First-principles data

According to r2SCAN+D3(BJ)-ATM, HfZr$_{2}$Ti$_{3}$N$_{6}$ (Cm, monoclinic) (remark: doubtful: it includes the strain energy of another functional's geometry) has an E$_{form}$ of -1.95 eV atom⁻¹.

According to PBEsol+D3(BJ), Rb$_{2}$Au$_{2}$I$_{3}$Cl$_{3}$ (P1, triclinic) (remark: doubtful: it includes the strain energy of another functional's geometry) has an E$_{form}$ of -1.02 eV atom⁻¹.

At the LAK level, Y3Sc3FeSbP (Pm) shows an E$_{form}$ of -0.50 eV atom⁻¹.

According to PBE+D3, GeSiO4 (I41md) (remark: doubtful: it includes the strain energy of another functional's geometry) has an E$_{form}$ of -2.18 eV atom⁻¹.

At the r2SCAN+D3(BJ) level, BiSb$_{3}$Se$_{4}$Te$_{2}$ (Pm, monoclinic) shows an E$_{form}$ of -0.24 eV atom⁻¹.

According to LDA, WMoN$_{2}$ (P3m1, trigonal) (remark: doubtful: it includes the strain energy of another functional's geometry) has an E$_{form}$ of -0.68 eV atom⁻¹.

According to r2SCAN+D3(BJ), In$_{3}$P$_{2}$As (Cm, monoclinic) (remark: doubtful: it includes the strain energy of another functional's geometry) has an E$_{form}$ of -0.35 eV atom⁻¹.

At the PBE+D3(BJ) level, a freestanding sheet of W$_{2}$Mo$_{2}$S$_{5}$Te$_{3}$ (Cm, monoclinic) (1 layer) shows an E$_{form}$ of -0.55 eV atom⁻¹.

According to AM05, TiWRuCu (P4mm) (remark: doubtful: it includes the strain energy of another functional's geometry) has an E$_{form}$ of 0.06 eV atom⁻¹.

At the LDA level, Pb2SSe (R-3m) (remark: doubtful: it includes the strain energy of another functional's geometry) shows an E$_{form}$ of -0.54 eV atom⁻¹.

At the PBE level, chalcopyrite CGSe (remark: doubtful: it includes the strain energy of another functional's geometry) shows an E$_{form}$ of -0.47 eV atom⁻¹. When CuGaSe2 (I-42d) is measured, the formation enthalpy is -316.6 kJ/mol.

At the PBE+D3(BJ) level, Ga$_{2}$AlN$_{3}$ (Imm2, orthorhombic) (remark: doubtful: it includes the strain energy of another functional's geometry) shows an E$_{form}$ of -0.78 eV atom⁻¹.

According to PBEsol+D3, LiO4I (I41/a) (remark: doubtful: it relaxed to a cell whose proportions differ from the given one's by over 8%) has an E$_{form}$ of -0.58 eV atom⁻¹.

According to PBE, Ni$_{2}$RuAl$_{3}$ (P$\bar{3}$m1, trigonal) has an E$_{form}$ of -0.66 eV atom⁻¹.

According to r2SCAN, SnGeSi$_{4}$O$_{12}$ (C222, orthorhombic) has an E$_{form}$ of -2.51 eV atom⁻¹.

According to LDA, RbKTl$_{4}$Bi$_{2}$ (R$\bar{3}$m, rhombohedral) (remark: doubtful: it includes the strain energy of another functional's geometry) has an E$_{form}$ of -0.20 eV atom⁻¹.